First-principles data

AgAlCuSc [F-43m], Cd incorporated on the Al sublattice, site fraction 1/8 by r2SCAN => DOS within ~0.4 eV of E_F 0.404 states/eV per atom